Computed values

ordered CdS$_{0.25}$Te$_{0.375}$Se$_{0.375}$ [P1] by DFT-LDA (remark: doubtful: it includes the strain energy of another functional's geometry) → mixing enthalpy with respect to Pmn21 Cd$_{4}$SSe$_{3}$ and Pmn21 Cd$_{4}$STe$_{3}$ 5.115 meV/atom